Calculated properties

According to PBE+D3(BJ), a Cd$_{\mathrm{In}}$ center in InGa$_{2}$AlO$_{6}$ (R3) (sublattice concentration 1/4) has a calculated widest gap in the density of states around E$_{F}$ of 2.712 eV and a calculated HOMO-LUMO energy gap ΔE$_{HL}$ of 0.000 eV.
According to PBEsol, a V$_{\mathrm{Al}}^{0}$ center (site 4 of 5) in TaMnAl$_{10}$ (P312) (36-atom simulation cell, with respect to the elemental phases) has an E$_{form}$ of 1.35 eV.
At the PBE+D3(BJ) level, a two-dimensional crystal of HfSSe (C2/m) (2-layer slab) shows a calculated lowest direct band-gap energy E$_{dir}$ of 0.564 eV.
According to r2SCAN, a V$_{\mathrm{Sc}}^{0}$ center (6-fold site) in Sr$_{2}$Sc$_{2}$CAs$_{2}$ (P$\bar{6}$m2) (28-atom simulation cell, with respect to the elemental phases) (remark: doubtful: it includes the strain energy of another functional's geometry) has an E$_{form}$ of 4.86 eV.
According to HSE06@PBE, the (010) surface of GaAl2Sb3 (Imm2) (13.2 Å film) has a calculated lowest direct band-gap energy E$_{dir}$ of 1.585 eV.
According to PBE, a Sc$_{\mathrm{Zr}}$ center in HfZrN$_{2}$ (P$\bar{1}$) (sublattice concentration 1/8) has a substitution energy of -0.68 eV.
At the MACE-MPA-0 (machine-learned potential) level, CoNiAl2 (Cmcm) shows a bulk modulus of 177 GPa.
According to PBEsol, Sb substituting for Ti in ZrTiO4 (C2/m) (1 in 6) has a substitution energy of 6.12 eV.
At the PBE level, the (100) surface of ScNi2Si2 (I4/mmm) (5.7 Å film) shows a D(E) averaged from about 0.2 eV below to about 0.2 eV above E$_{F}$ of 0.740 states/eV per atom.
According to r²SCAN+D3(BJ)-ATM, a BaScO$_{2}$I(100) slab (Cmcm) (6.0-Å-thick slab) has a conduction band minimum below the vacuum level of 3.53 eV.
At the PBEsol level, Mg$_{6}$P$_{3}$Br$_{2}$Cl (R32) shows a mean atomic volume of 23.6 Å^3/atom.
At the PBEsol level, a MgZnO$_{2}$(010) slab (Pmc2$_{1}$) (16.8-Å-thick slab) shows a surface formation energy of 1.31 J/m².
According to rev-vdW-DF2, As substituting for S in WMoS2Te2 (P-6m2) (1 in 8) (remark: doubtful) has a M$_{tot}$ per cell of 0.198 μ_B and a largest local magnetic moment (spin contribution) of 0.021 μ_B.
According to PBEsol, a Ti$_{2}$ZnSn(110) slab (Pmmm) (7.1-Å-thick slab) has a surface formation energy of 1.41 J/m².
At the LDA level, ZrMoS$_{4}$ (Pmmn) shows a D(E) averaged from about 0.4 eV below to about 0.4 eV above E$_{F}$ of 0.580 states/eV per atom.
At the PBE level, FeCo2Ni (P4/mmm) shows a D(E) averaged from about 0.4 eV below to about 0.4 eV above E$_{F}$ of 0.959 states/eV per atom, a spin polarization near E$_{F}$ of -54.47 % and a largest local magnetic moment (spin contribution) of 2.669 μ_B.